With B2GP-PLYP-D3(BJ)//ωB97X-D3(BJ), we obtain for the gas-phase DEA channel SnF₂(OH)₂ + e⁻ → SnF₂(OH)⁻ + OH (remark: not checked against measurements) a thermochemical onset at 0 K of -0.11 eV.